The (Mg_Zr + V_O) complex in monoclinic ZrO2 (P21/c) (charge -1, spin 1/2, on the O site with 3 Zr at a mean 2.09 Å, about C1 symmetry, nucleus: O with 2 Zr at 2.00 to 2.03 Å and 1 Mg at 2.13 Å, 3.62 Å from the atom with the most spin) was studied in DD-PBE0 on HSE06 geometries, where its Fermi contact hyperfine coupling a_iso of ¹⁷O equals -10.8 MHz, its ¹⁷O anisotropic hfi parameter (A∥ − a)/2 equals -1.82 MHz, its ¹⁷O CQ equals 0.95 MHz and its Voronoi spin population of the atom equals 0.028 electrons.
Within DFT-HSE06, the (In_Ga + V_O) complex in monoclinic Ga2O3 (charge +1, spin 1/2, on the Ga site with 4 O at a mean 1.84 Å and the O site with 3 Ga at a mean 1.91 Å, about Cs symmetry, nucleus: O with 3 Ga at 1.84 to 1.97 Å, 3.05 Å from the atom with the most spin, mean of 2 alike) (remark: this charge is never the stable one) is found to have a Fermi contact hyperfine coupling a_iso of ¹⁷O of -16.4 MHz, a ¹⁷O anisotropic hfi parameter (A∥ − a)/2 of -3.46 MHz, a ¹⁷O CQ of 4.23 MHz, a η of 0.55, a Voronoi spin population of the atom of 0.029 electrons and a net s-electron spin within the atom's projector augmented-wave sphere of 0.002 electrons.
The (Al_Si + H_i) complex in zircon-type HfSiO4 (charge +1, spin 1/2, about C1 symmetry, nucleus: O with 1 Si at 1.63 Å and 2 Hf at 2.12 to 2.33 Å, 2.67 Å from the atom with the most spin) was studied in DD-PBE0 on HSE06 geometries, where its Fermi contact hyperfine coupling a_iso of ¹⁷O equals -9.83 MHz, its ¹⁷O anisotropic hfi parameter (A∥ − a)/2 equals -9.83 MHz, its ¹⁷O CQ equals 3.16 MHz and its Voronoi spin population of the atom equals 0.054 electrons.
Within DD-PBE0 on HSE06 geometries, the (Sn_Hf + Sn_Hf) complex in baddeleyite-type HfO2 (charge -1, spin 1/2, about C1 symmetry, nucleus: O with 2 Sn at 2.05 to 2.43 Å and 2 Hf at 2.16 to 2.22 Å, 2.43 Å from the atom with the most spin) (remark: this charge is never the stable one) is found to have a Fermi contact hyperfine coupling a_iso of ¹⁷O of -78.9 MHz, a ¹⁷O anisotropic hfi parameter (A∥ − a)/2 of -5.27 MHz, a ¹⁷O CQ of -3.58 MHz and a Voronoi spin population of the atom of 0.053 electrons.
The (Sn_Si + Cu_i) complex in quartz (SiO2) (P3221) (charge 0, spin 1/2, about C1 symmetry, nucleus: O with 1 Si at 1.61 Å, 1 Cu at 2.05 Å and 1 Sn at 2.11 Å, 2.11 Å from the atom with the most spin) was studied in r2SCAN on HSE06 geometries (remark: this charge is never the stable one; in a test radical the isotropic part was over 25% off the all-electron value), where its Fermi contact hyperfine coupling a_iso of ¹⁷O equals -133 MHz and its ¹⁷O anisotropic hfi parameter (A∥ − a)/2 equals -25.2 MHz.
The (Hf_In + Zn_In) complex in bixbyite In2O3 (Ia-3) (charge +1, spin 1/2, on the In site with 6 O at a mean 2.19 Å and the In site with 6 O at a mean 2.19 Å, about C1 symmetry, nucleus: O with 1 Zn at 2.06 Å and 3 In at 2.24 to 2.34 Å, 2.6 Å from the atom with the most spin) was studied in PBEsol on HSE06 geometries (remark: a lower, rearranged state exists), where its Fermi contact hyperfine coupling a_iso of ¹⁷O equals -26.2 MHz, its ¹⁷O anisotropic hfi parameter (A∥ − a)/2 equals -42.9 MHz, its ¹⁷O CQ equals -5.18 MHz and its Voronoi spin population of the atom equals 0.281 electrons.
The point defect Na_Al in alpha-Al2O3 (charge -1, spin 1/2, about C1 symmetry, nucleus: O with 4 Al at 1.87 to 2.00 Å, 2.78 Å from the atom with the most spin) was studied in DD-PBE0 on HSE06 geometries, where its Fermi contact hyperfine coupling a_iso of ¹⁷O equals -2.98 MHz, its ¹⁷O anisotropic hfi parameter (A∥ − a)/2 equals -3.02 MHz, its ¹⁷O CQ equals 1.88 MHz and its Voronoi spin population of the atom equals 0.015 electrons.
Within DFT-HSE06, the point defect Cd_Mg in rocksalt MgO (charge +1, spin 1/2, about D2h symmetry, nucleus: O with 6 Mg at 2.07 to 2.12 Å, 2.94 Å from the atom with the most spin, mean of 4 alike) is found to have a Fermi contact hyperfine coupling a_iso of ¹⁷O of -0.61 MHz, a ¹⁷O anisotropic hfi parameter (A∥ − a)/2 of -1.47 MHz, a ¹⁷O CQ of 0.14 MHz, a η of 0.86, a Voronoi spin population of the atom of 0.008 electrons and a Np↑ − Np↓ in the atom's PAW sphere of 0.007 electrons.
Within DFT-HSE06, the (Al_Zr + Al_Zr) complex in ordered Hf0.5Zr0.5O2 (Pc) (polar orthorhombic phase, Hf and Zr in alternate (001) planes, charge -1, spin 1/2, about C1 symmetry, nucleus: O with 1 Al at 1.87 Å and 1 Hf at 2.21 Å, with the most spin) (remark: this charge is never the stable one) is found to have a Fermi contact hyperfine coupling a_iso of ¹⁷O of -48.8 MHz, a ¹⁷O anisotropic hfi parameter (A∥ − a)/2 of -116 MHz, a ¹⁷O CQ of -12.4 MHz, a η of 0.50, a Voronoi spin population of the atom of 0.749 electrons and a net s-electron spin within the atom's projector augmented-wave sphere of 0.012 electrons.
The (Ca_Y + H_i) complex in cubic Y2O3 (Ia-3) (charge -1, spin 1/2, on the Y site with 6 O at a mean 2.28 Å, about C1 symmetry, nucleus: O with 4 Y at 2.26 to 2.31 Å and 1 H at 2.51 Å, 2.51 Å from the atom with the most spin) was studied in PBEsol on HSE06 geometries (remark: this charge is never the stable one), where its Fermi contact hyperfine coupling a_iso of ¹⁷O equals -11.8 MHz, its ¹⁷O anisotropic hfi parameter (A∥ − a)/2 equals -9.41 MHz, its ¹⁷O CQ equals -0.88 MHz and its Voronoi spin population of the atom equals 0.059 electrons.
Within DD-PBE0 on HSE06 geometries, the point defect Cu_La in hexagonal La2O3 (P-3m1) (charge +1, spin 1/2, about C1 symmetry, nucleus: O with 5 La at 2.68 to 2.81 Å and 2 O at 2.92 to 2.98 Å, with the most spin) (remark: a lower, rearranged state exists) is found to have a Fermi contact hyperfine coupling a_iso of ¹⁷O of -38.6 MHz, a ¹⁷O anisotropic hfi parameter (A∥ − a)/2 of -127 MHz, a ¹⁷O CQ of -15.9 MHz and a Voronoi spin population of the atom of 0.887 electrons.